Calculated properties

Mg1 O4 S1 (#141) | HSE06 | formation energy -1.95 eV per atom; vs expt.: Mg1 O4 S1 (orthorhombic): formation enthalpy -1278.2 kJ/mol (298 K)
S4 Se4 Sn3 Ta1 (#6), 2D form, 1 layer | rVV10 | formation energy -0.44 eV per atom